## (110)-oriented ordered Sn0.25Si0.25Ge0.5 surface (I-42d, #122), H-passivated thin film, t = 8.4 Å
r2SCAN results
distance between the slab's top and bottom atomic planes, not counting H: 6.361 Å
closest contact distance among atoms other than hydrogen: 2.375 Å

## GeSi3 (Pmn21), (100) surface, 7.8 Å film, hydrogen-capped
r2SCAN results
distance between the slab's top and bottom atomic planes, not counting H: 5.798 Å
closest contact distance among atoms other than hydrogen: 2.339 Å

## (11-20)-oriented ordered Sn0.25Si0.75 surface (P3m1, #156), H-passivated thin film, t = 10.0 Å
r2SCAN results
distance between the slab's top and bottom atomic planes, not counting H: 8.377 Å
closest contact distance among atoms other than hydrogen: 2.362 Å

## (001)-oriented diamond cubic elemental tin surface, H-passivated thin film, t = 5.0 Å
PBE results
distance between the slab's top and bottom atomic planes, not counting H: 3.195 Å
closest contact distance among atoms other than hydrogen: 2.844 Å

## diamond (carbon), (111) face, H-passivated thin film, t = 10.3 Å
PBEsol results
distance between the slab's top and bottom atomic planes, not counting H: 8.684 Å
closest contact distance among atoms other than hydrogen: 1.531 Å

## SiGe3 (P3m1), (11-20) surface, 4.0 Å film, hydrogen-capped
PBE results
distance between the slab's top and bottom atomic planes, not counting H: 1.970 Å
closest contact distance among atoms other than hydrogen: 2.402 Å

## (010)-oriented GeSi2 surface (Imma, #74), H-passivated thin film, t = 11.7 Å
PBEsol results
distance between the slab's top and bottom atomic planes, not counting H: 9.745 Å
closest contact distance among atoms other than hydrogen: 2.350 Å

## (11-20)-oriented ordered Sn0.5Ge0.5 surface (R-3m, #166), H-passivated thin film, t = 4.4 Å
PBE results
distance between the slab's top and bottom atomic planes, not counting H: 2.283 Å
closest contact distance among atoms other than hydrogen: 2.473 Å

## wurtzite SiGe (P63mc), (11-20) surface, 7.9 Å film, hydrogen-capped
PBE results
distance between the slab's top and bottom atomic planes, not counting H: 5.864 Å
closest contact distance among atoms other than hydrogen: 2.408 Å

## 2H-SiC (P63mc), (11-20) surface, 4.6 Å film, hydrogen-capped
PBE results
distance between the slab's top and bottom atomic planes, not counting H: 3.054 Å
closest contact distance among atoms other than hydrogen: 1.876 Å

## (11-20)-oriented ordered Si0.5Ge0.25Sn0.25 surface (P3m1, #156), H-passivated thin film, t = 10.3 Å
PBE results
distance between the slab's top and bottom atomic planes, not counting H: 8.459 Å
closest contact distance among atoms other than hydrogen: 2.422 Å

## (110)-oriented BC8 germanium surface, H-passivated thin film, t = 10.0 Å
PBE results
distance between the slab's top and bottom atomic planes, not counting H: 9.589 Å
closest contact distance among atoms other than hydrogen: 2.435 Å

## (100)-oriented SnSi2 surface (Imma, #74), H-passivated thin film, t = 6.1 Å
PBEsol results
distance between the slab's top and bottom atomic planes, not counting H: 4.284 Å
closest contact distance among atoms other than hydrogen: 2.342 Å

## tin monocarbide (SnC) (P63mc, #186), (10-10) face, H-passivated thin film, t = 12.3 Å
PBEsol results
distance between the slab's top and bottom atomic planes, not counting H: 11.27 Å
closest contact distance among atoms other than hydrogen: 2.159 Å

## SiSn (F-43m), (110) surface, 10.6 Å film, hydrogen-capped
PBEsol results
distance between the slab's top and bottom atomic planes, not counting H: 8.422 Å
closest contact distance among atoms other than hydrogen: 2.577 Å

## elemental silicon (Si), (001) face, H-passivated thin film, t = 16.3 Å
PBEsol results
distance between the slab's top and bottom atomic planes, not counting H: 14.87 Å
closest contact distance among atoms other than hydrogen: 2.338 Å

## (010)-oriented SnGe2C3 surface (Imm2, #44), H-passivated thin film, t = 5.0 Å
PBEsol results
distance between the slab's top and bottom atomic planes, not counting H: 3.452 Å
closest contact distance among atoms other than hydrogen: 1.957 Å

## (100)-oriented Ge2Si surface (I-4m2, #119), H-passivated thin film, t = 6.0 Å
PBE results
distance between the slab's top and bottom atomic planes, not counting H: 3.975 Å
closest contact distance among atoms other than hydrogen: 2.412 Å

## (010)-oriented ordered Ge0.125Si0.875 surface (Cmm2, #35), H-passivated thin film, t = 9.5 Å
PBE results
distance between the slab's top and bottom atomic planes, not counting H: 8.133 Å
closest contact distance among atoms other than hydrogen: 2.357 Å

## (11-20)-oriented SnGe5 surface (P3m1, #156), H-passivated thin film, t = 6.3 Å
PBE results
distance between the slab's top and bottom atomic planes, not counting H: 4.356 Å
closest contact distance among atoms other than hydrogen: 2.475 Å

## (100)-oriented Ge5Si surface (Imm2, #44), H-passivated thin film, t = 8.0 Å
PBEsol results
distance between the slab's top and bottom atomic planes, not counting H: 5.926 Å
closest contact distance among atoms other than hydrogen: 2.391 Å

## (100)-oriented SnSi2Ge3 surface (Pmn21, #31), H-passivated thin film, t = 4.1 Å
PBE results
distance between the slab's top and bottom atomic planes, not counting H: 2.426 Å
closest contact distance among atoms other than hydrogen: 2.353 Å

## SnGe3 (C2/m), (001) surface, 7.2 Å film, hydrogen-capped
PBEsol results
distance between the slab's top and bottom atomic planes, not counting H: 5.735 Å
closest contact distance among atoms other than hydrogen: 2.462 Å

## SnGe4Si (Imm2), (100) surface, 8.2 Å film, hydrogen-capped
PBEsol results
distance between the slab's top and bottom atomic planes, not counting H: 6.242 Å
closest contact distance among atoms other than hydrogen: 2.392 Å

## SnSi7 (Cmm2), (010) surface, 19.0 Å film, hydrogen-capped
PBEsol results
distance between the slab's top and bottom atomic planes, not counting H: 17.78 Å
closest contact distance among atoms other than hydrogen: 2.347 Å

## (010)-oriented SnSi5 surface (Imm2, #44), H-passivated thin film, t = 11.9 Å
r2SCAN results
distance between the slab's top and bottom atomic planes, not counting H: 10.14 Å
closest contact distance among atoms other than hydrogen: 2.344 Å

## (001)-oriented SnGe2 surface (C2/m, #12), H-passivated thin film, t = 16.2 Å
PBEsol results
distance between the slab's top and bottom atomic planes, not counting H: 15.76 Å
closest contact distance among atoms other than hydrogen: 2.453 Å